Q: What does CCSD(T)//ωB97X-D3(BJ) give for vapor-phase Y(OH)$_3$ splitting into neutral Y(OH)$_2$ and OH fragments (remark: not checked against measurements)?
A: The bond dissociation energy at 0 K is 5.35 eV.